Simulation summary

Within PET-MAD-S 1.6 (machine-learned potential), C₃N₃NbTi₅ [P3m1, No. 156] is found to have a c44 of 191.3 GPa, a polycrystalline Poisson's ratio ν (Hill average) of 0.238, a polycrystalline P-wave velocity of 9.337 km/s, a polycrystalline transverse sound velocity of 5.478 km/s and a θD from elastic constants of 837.1 K. Within Stillinger-Weber (force field), Hg₄S₂SeTe [R3m, No. 160] is found to have a c44 of 17.45 GPa, a polycrystalline Poisson's ratio ν (Hill average) of 0.352, a polycrystalline P-wave velocity of 3.125 km/s, a polycrystalline transverse sound velocity of 1.493 km/s and a θD from elastic constants of 165.2 K. Within PET-OMAD-S (machine-learned potential), AgCu₂Ru₃ [P4/mmm, No. 123] is found to have a c44 of 88.04 GPa, a polycrystalline Poisson's ratio ν (Hill average) of 0.386, a polycrystalline P-wave velocity of 5.019 km/s, a polycrystalline transverse sound velocity of 2.160 km/s and a θD from elastic constants of 306.1 K. Within PET-MAD-S 1.6 (machine-learned potential), CsLiCdF6 [P312] is found to have a c44 of 12.09 GPa, a polycrystalline Poisson's ratio ν (Hill average) of 0.312, a polycrystalline P-wave velocity of 3.195 km/s, a polycrystalline transverse sound velocity of 1.669 km/s and a θD from elastic constants of 211.2 K. Al₄As₂BSb₃ [R3m, No. 160] was studied in SevenNet-0 (machine-learned potential), where its c44 equals 13.94 GPa, its polycrystalline Poisson's ratio ν (Hill average) equals 0.368, its empirically estimated Vickers hardness equals 2.490 GPa, its polycrystalline P-wave velocity equals 4.356 km/s, its polycrystalline transverse sound velocity equals 1.989 km/s and its θD from elastic constants equals 227.5 K. Within PET-MAD-S 1.6 (machine-learned potential), PtW₄ [R3̄m, No. 166] is found to have a c44 of 90.97 GPa, a polycrystalline Poisson's ratio ν (Hill average) of 0.344, a polycrystalline P-wave velocity of 4.584 km/s, a polycrystalline transverse sound velocity of 2.234 km/s and a θD from elastic constants of 297.7 K. In experiments on C (diamond, 3-layer polytype, Fd-3m), the Debye temperature is 1860 K (calorimetric, fitted where Cm = half of 3R). In experiments on C (diamond, Fd-3m), the Poisson's ratio is 0.07 (indenter), the longitudinal speed of sound is 18500 m/s and the transverse speed of sound is 12.3 km/s. lonsdaleite (carbon) [P6₃/mmc, No. 194] was studied in PET-OMAD-S (machine-learned potential), where its c44 equals 433.9 GPa, its highest Γ-point phonon frequency of the simulation cell equals 1281 cm^-1, its polycrystalline Poisson's ratio ν (Hill average) equals 0.086, its polycrystalline P-wave velocity equals 17.51 km/s, its polycrystalline transverse sound velocity equals 11.79 km/s and its θD from elastic constants equals 2153 K. In₂NTi₂ [R3̄m, No. 166] was studied in PET-MAD-S 1.6 (machine-learned potential), where its c44 equals 57.33 GPa, its polycrystalline Poisson's ratio ν (Hill average) equals 0.254, its polycrystalline P-wave velocity equals 5.292 km/s, its polycrystalline transverse sound velocity equals 3.041 km/s and its θD from elastic constants equals 395.5 K. Within PET-MAD-S 1.6 (machine-learned potential), F₃O₃Rb₃W [R3, No. 146] is found to have a c44 of 12.38 GPa, a polycrystalline Poisson's ratio ν (Hill average) of 0.356, a polycrystalline P-wave velocity of 3.268 km/s, a polycrystalline transverse sound velocity of 1.543 km/s and a θD from elastic constants of 193.9 K. AsGa₅P₄ [I4̄, No. 82] was studied in PET-OMat-S (machine-learned potential), where its c44 equals 59.89 GPa, its polycrystalline Poisson's ratio ν (Hill average) equals 0.232, its empirically estimated Vickers hardness equals 7.135 GPa, its polycrystalline P-wave velocity equals 5.644 km/s, its polycrystalline transverse sound velocity equals 3.336 km/s and its θD from elastic constants equals 396.2 K. AgHg2GaTe4 [I-42m] was studied in PET-OMat-S (machine-learned potential), where its c44 equals 20.87 GPa, its polycrystalline Poisson's ratio ν (Hill average) equals 0.318, its polycrystalline P-wave velocity equals 2.888 km/s, its polycrystalline transverse sound velocity equals 1.492 km/s and its θD from elastic constants equals 153.2 K. Within rVV10, Ag₂HfZn [Fm3̄m, No. 225] is found to have a c44 of 54.09 GPa and a polycrystalline Poisson's ratio ν (Hill average) of 0.415.